DFT results

transition-state theory on rev-vdW-DF2//r2SCAN+rVV10 run on bare Ru(0001), reaction MoO2Cl2 → MoO2Cl* + Cl* at a full inhibitor layer of (dimethylamino)trimethylsilane (bound by SiMe3(NMe2) → SiC5H14N* + ½ H2; 1.9 per nm²), less one molecule per cell,, 1.57 nm² cell, gas at 10 Pa (remark: not checked against measurements; an upper limit; with estimated vibrations) finished: log10(r_net / s⁻¹) per site at 250 °C, competing reactions neglected = 4.2, log10(r_net / s⁻¹) per site at 400 °C, competing reactions neglected = 4.2, log10(r_net / s⁻¹) per site at 550 °C, competing reactions neglected = 4.1
r2SCAN run on interstitial F at the (114)[1-10] symmetric tilt grain boundary in C11b WSi2, one solute atom per 0.82 nm² (remark: not checked against measurements) finished: E_seg at the most stable site, relative to a bulk WSi2 interstitial site (negative = bound) = -3.63 eV
r2SCAN+rVV10//rev-vdW-DF2 run on RhO(chd) adsorbed on Rh(211), chd: 1,3-cyclohexadiene (remark: the same calculation in rev-vdW-DF2 missed its lab check; the slab's lower magnetic state isn't used) finished: formation energy (reference phases: Rh(s), CH4(g), H2O(g), H2(g)) = 5.00 eV
r2SCAN run on H interstitial in an amorphous In-Ga mixed oxide (In:Ga = 3:1 by moles of metal), charge +1, as a hydroxyl whose O is bonded to In at 2.24 Å, In at 2.28 Å, In at 2.33 Å, with the next O 1.6 Å from H (remark: a learned potential made the glass; this method's wavenumbers just missed their lab check) finished: ω(O-H), harmonic stretch = 2922 1/cm, O-H bond length = 1.004 Å, H Bader charge = 0.62 e
HSE06+rVV10 on r2SCAN+rVV10 geometries run on single Bi atom on freestanding pristine monolayer 1T-PtS2 (remark: not checked against measurements) finished: through-plane migration barrier across the sheet from the landing site = 3.14 eV
RPBE//rev-vdW-DF2 run on the reaction Al(acac)I2* → AlI2* + acac* on Al/Co-terminated CoAl(110), acac: acetylacetonate (remark: the program warned about an electronic state; the barrier may be far too high, as the path may not begin at the reactant's lowest pose) finished: ETS relative to the gas-phase reactant = 0.68 eV
r2SCAN+rVV10 run on clean Si-Co-Si trilayer-terminated CoSi2(111), surface Co atom (bonded to 7 Si, and to S of the adsorbate; 0.3 Å below the adsorbate-free surface's top heavy atom) beside intact adsorbed EtSH, coverage 0.91 per nm² finished: d_min(Co–Si) = 2.30 Å, max. Co-Si bond distance = 2.52 Å, Co(surface)-S(adsorbate) bond distance = 2.23 Å
r2SCAN run on amorphous In-Ga-O with In:Ga = 2:1, Ga atom (neighbours O at 1.95, 1.96, 1.97, 2.01 and 2.05 Å; H at 1.81 Å; nearest metal In at 3.12 Å; 1.81 Å from the defect) at interstitial H (charge -1; as H on metal; nearest metals Ga at 1.8 Å, In at 1.8 Å, In at 2.9 Å, Ga at 3.0 Å and Ga at 3.3 Å) (remark: not checked against measurements; a learned potential made the glass; usually not the lowest form at this charge; without the cell's charged background, about 0.2 eV higher per unit of positive charge; with the core hole its sign may differ) finished: initial-state Ga 1s core-level binding energy shift relative to the Ga average in the defect-free film = -0.41 eV, Ga 1s binding energy shift without final-state effects, relative to the same atom in the absence of the defect = -0.07 eV
LAK on r2SCAN geometries run on non-crystalline In–Ga–Zn oxide with [In]:[Ga]:[Zn] = 1:2:1, In atom (bonded to 5 O at 2.04 to 2.28 Å), defect-free, quenched sample 3 (remark: such values missed their lab check, which had only other elements; a learned potential made the glass) finished: C_Q(¹¹⁵In) = 250 MHz
r2SCAN+rVV10 run on monoclinic (P21/c) ZrO2 with Ge on 9.38% of the cation sites, stress-free, one quasi-random Zr29Ge3O64 cell finished: ECN of Ge = 5.1, mean bond distance of Ge to its bonded neighbours = 1.889 Å, ECN of Zr = 6.4, mean bond distance of Zr to its bonded neighbours = 2.127 Å, ECN of O = 3.1, mean bond distance of O to its bonded neighbours = 2.098 Å
PBEsol ΔSCF on r2SCAN+rVV10 geometries run on clean Si(100)-p(2×2) surface with asymmetric dimers, surface Si atom (bonded to 3 Si, and to Cl of the adsorbate; 0.3 Å below the adsorbate-free surface's top heavy atom) beside reacted SiH3Cl (split into SiH3 (on Si) and Cl (on Si)), coverage 0.85 per nm² (remark: its lab check passed, but had no case like this; other products may be lower) finished: Si 2p3/2 binding energy (referenced to the vacuum level of the adsorbate-free surface, calibrated to one measured line) = 105.09 eV, EB(Si 2p3/2) − EB(substrate Si 2p3/2) = 0.74 eV
transition-state theory on r2SCAN+rVV10 run on clean NiO(100) slab, etch step CF4(g) → CF3 (on 1 Ni and 1 O) + F (on 1 Ni) (CF4 breaking its C-F bond), 1.38 nm² cell (remark: not checked against measurements; its electronic state is in doubt; no Hubbard U) finished: lg(r/s⁻¹) per free surface site at 25 °C, starting from the gas at a pressure of 1 Torr = -33.5, lg(r/s⁻¹) per free surface site at 250 °C, starting from the gas at a pressure of 1 Torr = -17.7, lg(r/s⁻¹) per free surface site at 600 °C, starting from the gas at a pressure of 1 Torr = -9.1, lg(k/s⁻¹) at 25 °C, reactant already adsorbed = -28.3, lg(k/s⁻¹) at 250 °C, reactant already adsorbed = -10.5, lg(k/s⁻¹) at 600 °C, reactant already adsorbed = -1.0
transition-state theory on r2SCAN+rVV10 run on OH-terminated amorphous SiO2 (4.1 OH nm⁻²), etch step (*O)3SiF + H2(g) → (*O)2SiHF + *OH (H2 breaking the Si-O back bond), at the Si that starts bonded to F at 1.58, O at 1.60, O at 1.61 and O at 1.63 Å, whose 1.63 Å bond breaks, 1.45 nm² cell (remark: this method missed its lab check on barriers; one patch of a glass that a learned potential made; one site of one small amorphous model; the reference surface relaxed to a lower form; the surface is metastable, as it has a lower form) finished: log10 of the rate of passage through the TS in s⁻¹ per free site from the gas-phase reactant at 1 Torr and 25 °C = -36.5, log10 of the rate of passage through the TS in s⁻¹ per free site from the gas-phase reactant at 1 Torr and 250 °C = -19.2, log10 of the rate of passage through the TS in s⁻¹ per free site from the gas-phase reactant at 1 Torr and 600 °C = -10.1
CCSD(T)//PBE0-D3(BJ) run on gas-phase reaction SiBr2 → SiBr + Br finished: bond dissociation enthalpy (BDE) at 298 K = 354.9 kJ mol⁻¹
PBE0-D3(BJ) on r2SCAN+rVV10 geometries run on amorphous SiBCN network in which 8% of the atoms are hydrogen (simulation cell Si28B24N54C8H10), one HF molecule, at one cell's lowest site, centred 1.91 Å from the nearest atom of the undisturbed glass, closest contact H to N 1.51 Å (remark: not checked against measurements; the glass is a bond-switching model; for the intact gas, which may also react with the glass) finished: solution energy (relative to the free gas, negative if bound) = -0.69 eV
B2GP-PLYP-D3(BJ)//ωB97X-D3(BJ) run on gas-phase dissociation NiF(dmap) → Ni(dmap) + F, dmap: 1-dimethylamino-2-propoxo (remark: not checked against measurements; spin-contaminated; an electronic state is unsure) finished: BDE at 0 K = 5.93 eV
ωB97M-V//ωB97X-D3(BJ) run on dissociative ionization of gas-phase RhH(OAc)2 by electron impact to give Rh(OAc)2⁺ + H + 2e⁻ (remark: not checked against measurements; a ground state's spin is unsure) finished: minimum energy thermochemically required for the reaction at 0 K = 11.16 eV
optB88-vdW//rev-vdW-DF2 run on C/Mo5Si3(110) adlayer system with atomic C on the Si termination, 1.01 nm² cell (remark: not checked against measurements; lies above a mixture of thinner and denser layers in rev-vdW-DF2) finished: adsorbate formation energy averaged over the layer, 4.0 nm⁻², with chemical potentials set by CH4(g) and H2(g) = 2.31 eV
ωB97M-V//ωB97X-D3(BJ) run on gas-phase ion-pair formation e⁻ + W(CO)(PH3) → W(PH3)⁻ (rearranged) + CO⁺ + e⁻ (remark: not checked against measurements) finished: minimum energy thermochemically required for the reaction at 0 K = 13.40 eV
rev-vdW-DF2//r2SCAN+rVV10 run on SiH2I2 adsorbed on fluorinated α-Al2O3(0001), with 15.3 bridging F per nm², coverage 0.73 per nm², intact (remark: not checked against measurements) finished: adsorption energy (negative if bound) = -0.30 eV
ωB97X-D3(BJ) run on gaseous CoCl2⁻, triplet, anion of: cobalt dichloride finished: centre-to-ligand Co–Cl distance = 2.179 Å, θ_Cl-Co-Cl = 180 deg
RPBE at r2SCAN's lattice run on monoclinic zirconia [P21/c, #14], Al–C defect pair (AlZr–CO), charge +3, at a 3-fold site of O, C1 symmetry, local vibrational mode: the 2nd highest of 3, mainly a stretch of O-C (remark: its lab check passed, but had no case like this) finished: wave number within the harmonic approximation = 1258 1/cm
RPBE on rescaled r2SCAN geometries run on molybdenum disilicide (MoSi2) [I4/mmm, #139], unsupported nanowire of diameter 0.95 nm with its axis along [110], made, 24 atoms per repeat, as Mo8Si16 (remark: partly reconstructed from the ideal cut; functionals differ widely on its moments) finished: density of states at the Fermi level = 0.765 states/(eV atom)
r2SCAN run on hydrogen interstitial (H_i) in a-In-Ga-Zn-O with In:Ga:Zn = 2:2:1, mean over samples, Fermi level at the conduction band minimum, against ½H2 (remark: a learned potential made the glass; the activation energy is too high, to judge by measurements) finished: formation plus migration energy for long-range diffusion, from the lowest-energy site, charge state +1 = 0.08 eV